Computed values

[PBEsol on HSE06 geometries] rutile GeO2 (P4_2/mnm, no. 136), Fe(Ge), charge -1, spin 5/2, about D2h symmetry: total iron spin population = 4.05 electrons, total germanium spin population = 0.06 electrons, total oxygen spin population = 0.89 electrons
[r²SCAN on HSE06 geometries] β-Ga2O3 (C2/m, no. 12), Fe(Ga)–Li(Ga) center, charge -1, spin 2, on the Ga site with 4 O at a mean 1.84 Å and the Ga site with 6 O at a mean 2.00 Å, about C1 symmetry: total iron spin population = 3.35 electrons, total gallium spin population = 0.04 electrons, total lithium spin population = 0.00 electrons, total oxygen spin population = 0.61 electrons